Computed values

According to r²SCAN, cubic Cs6O [Fd-3m] has a density ρ of 1.88 g/cm^3, a decomposition energy (negative if stable) of 39 meV atom⁻¹, a cohesive energy Ec of 1.47 eV atom⁻¹ and a density of states at the Fermi level of 0.66 per eV per atom. According to r2SCAN+rVV10, orthorhombic CsDySb2Te5 [Pnma] has a density ρ of 5.94 g/cm^3 and a decomposition energy (negative if stable) of 37 meV atom⁻¹. At the r2SCAN+U level, orthorhombic FeCrRhO4 [Imma] shows a density ρ of 5.99 g/cm^3 and a decomposition energy (negative if stable) of 28 meV atom⁻¹. According to r²SCAN, monoclinic Ta3NbMo2C2N4 [Pm] has a density ρ of 11.78 g/cm^3, a decomposition energy (negative if stable) of 31 meV atom⁻¹, a cohesive energy Ec of 7.26 eV atom⁻¹ and a density of states at the Fermi level of 0.12 per eV per atom. At the r2SCAN+rVV10 level, Bi3SbS6 [Pc] shows a density ρ of 5.45 g/cm^3, a decomposition energy (negative if stable) of 330 meV atom⁻¹ and a cohesive energy Ec of 2.98 eV atom⁻¹. At the r²SCAN level, orthorhombic Ba2PdO3 [Immm] shows a density ρ of 6.78 g/cm^3, a decomposition energy (negative if stable) of -59 meV atom⁻¹ and a cohesive energy Ec of 4.98 eV atom⁻¹. At the PBEsol level, monoclinic Pb2SnTa4O13 [Cm] shows a density ρ of 8.26 g/cm^3 and a decomposition energy (negative if stable) of 5 meV atom⁻¹. According to r²SCAN, orthorhombic MgZn2As2 [Ibca] has a density ρ of 4.77 g/cm^3, a decomposition energy (negative if stable) of 49 meV atom⁻¹ and a cohesive energy Ec of 2.46 eV atom⁻¹.